Compound; Space group; Functional; Result
orthorhombic WAg3; Pmmm, orthorhombic; EAM (force field); "polycrystalline shear modulus in the Voigt-Reuss-Hill approximation 34.40 GPa; isotropic Young's modulus in the Voigt–Reuss–Hill (VRH) scheme 94.32 GPa; ν_VRH 0.371; polycrystalline longitudinal elastic wave velocity vl 3.715 km s⁻¹; isotropic aggregate VS 1.681 km s⁻¹; Debye temperature (elastic) 218.2 K"
Lu3Se2SF3; R32; PET-MAD-S 1.6+D3(BJ) (machine-learned potential); "polycrystalline shear modulus in the Voigt-Reuss-Hill approximation 51.74 GPa; isotropic Young's modulus in the Voigt–Reuss–Hill (VRH) scheme 133.6 GPa; C11 203.9 GPa; C12 118.5 GPa; C13 40.30 GPa; C33 174.3 GPa"
monoclinic Sr6Sb2AsBr3; C2/m, monoclinic; PET-OMat-S+D3(BJ) (machine-learned potential); "polycrystalline shear modulus in the Voigt-Reuss-Hill approximation 14.96 GPa; isotropic Young's modulus in the Voigt–Reuss–Hill (VRH) scheme 37.48 GPa; Γ-point frequency of the computational cell's topmost phonon branch 158.4 cm-1; ΔE_mix vs. R-3m Sr2SbBr and R-3m Sr2AsBr 3.808 meV atom⁻¹; ν_VRH 0.253; polycrystalline longitudinal elastic wave velocity vl 3.229 km s⁻¹"
BaSrF2; R-3m; HSE12s; "polycrystalline shear modulus in the Voigt-Reuss-Hill approximation 16.83 GPa; isotropic Young's modulus in the Voigt–Reuss–Hill (VRH) scheme 43.67 GPa; C11 59.51 GPa; C12 26.73 GPa; C13 21.86 GPa; C33 63.21 GPa"
tetragonal Sc3ZnGa2; P4/mmm, tetragonal; PET-OMAD-S (machine-learned potential); "polycrystalline shear modulus in the Voigt-Reuss-Hill approximation 43.29 GPa; isotropic Young's modulus in the Voigt–Reuss–Hill (VRH) scheme 110.2 GPa; C11 107.5 GPa; C12 65.16 GPa; C13 69.05 GPa; C33 103.7 GPa"
CaZrSiGeO7; P1; MACE-MPA-0 (machine-learned potential); "polycrystalline shear modulus in the Voigt-Reuss-Hill approximation 55.46 GPa; isotropic Young's modulus in the Voigt–Reuss–Hill (VRH) scheme 145.4 GPa; Γ-point frequency of the computational cell's topmost phonon branch 891.0 cm-1; ν_VRH 0.311; polycrystalline longitudinal elastic wave velocity vl 7.231 km s⁻¹; isotropic aggregate VS 3.790 km s⁻¹"
Mg3BeSeTe3; Pmm2; PET-OMAD-S (machine-learned potential); "polycrystalline shear modulus in the Voigt-Reuss-Hill approximation 15.53 GPa; isotropic Young's modulus in the Voigt–Reuss–Hill (VRH) scheme 41.45 GPa; ν_VRH 0.335; polycrystalline longitudinal elastic wave velocity vl 3.971 km s⁻¹; isotropic aggregate VS 1.979 km s⁻¹; Debye temperature (elastic) 216.5 K"
tetragonal La4CuAl; P4/mmm, tetragonal; PBEsol; "polycrystalline shear modulus in the Voigt-Reuss-Hill approximation 17.98 GPa; isotropic Young's modulus in the Voigt–Reuss–Hill (VRH) scheme 45.78 GPa; C11 63.15 GPa; C12 35.70 GPa; C13 23.44 GPa; C33 34.10 GPa"